First-principles data

Task: estimate the DFT (r2SCAN) result for the (001) surface of Mg2GeO4 (Imma).
Answer: surface energy 1.17 J/m²

Q: What does DFT (r2SCAN) give for Ni2SiAs (Pbca)?
A: The shear modulus is 66 GPa and the Young's modulus is 175 GPa.

Q: What does DFT (r2SCAN) give for a (021)-oriented surface of zirconium digermanide (ZrGe₂) (Cmcm, No. 63)?
A: The surface energy is 1.12 J/m².

Task: estimate the the study of a defect (r2SCAN+rVV10, against HSE06's band edges) result for Ni(In) in luzonite-type In₀.₇₅Ga₀.₂₅As (P-43m, No. 215).
Answer: defect's formation energy in mid-gap, under the growth that favours it 1.61 eV

Task: estimate the hybrid DFT (HSE06) result for monoclinic thulium carbodiimide (remark: 4f levels left out).
Answer: theoretical least direct gap 3.86 eV and theoretical band gap with spin-orbit coupling 3.57 eV

Task: estimate the DFT (r2SCAN) result for Be2 Pt3 (P-3m1, No. 164).
Answer: formation energy -0.66 eV per atom

Task: estimate the DFT (r2SCAN) result for Ag1 Cu1 Hg1 Se4 Sn1 (I-4, No. 82).
Answer: density 6.35 g/cm³, energy above competing phases 10 meV/atom and cohesive energy 2.88 eV/atom

Task: estimate the r2SCAN+U (on a learned potential's structures, which DFT didn't relax again where its forces were small, with any size correction from that potential's own relaxations) result for orthorhombic YFeO3 (Pnma).
Answer: migration barrier for O by vacancies in all three directions 0.79 eV

Q: What does DFT (r2SCAN) give for Li3 Nb4 O12 V1 (P1, No. 1)?
A: The shear modulus is 75 GPa and the Young's modulus is 189 GPa.

Q: What does DFT-PBEsol give for Te26 V1 Zr27 (P-6m2, No. 187)?
A: The bulk modulus is 104 GPa.

Q: What does hybrid DFT (HSE06) give for CeSiO4 (I41/amd)?
A: The theoretical least direct gap is 3.23 eV and the theoretical band gap with spin-orbit coupling is 3.09 eV.

Task: estimate the DFT (r2SCAN) result for In3GaP4 (I-42m).
Answer: bulk modulus 73 GPa

Task: estimate the DFT (r2SCAN) result for Cu1 Hf1 Ir1 (Cmcm, No. 63).
Answer: net magnetic moment 0.00 μB per atom

Task: estimate the RPA, on RPBE's structures result for a (0001)-oriented surface of Hf2 N3 Y1 (P-3m1, No. 164) (sites: 1).
Answer: adsorption energy of H in the RPA -1.14 eV, adsorption energy of N in the RPA -0.45 eV and adsorption energy of H less that of N in the RPA -0.69 eV

Task: estimate the DFT (r2SCAN) result for a (010)-oriented surface of Cu2 S2 Se2 Sn1 Zn1 (Pmn2₁, No. 31).
Answer: surface energy 0.19 J/m²

Task: estimate the r2SCAN+rVV10 result for Hg5 In2 Se8 (I-4m2, No. 119).
Answer: formation energy -0.39 eV per atom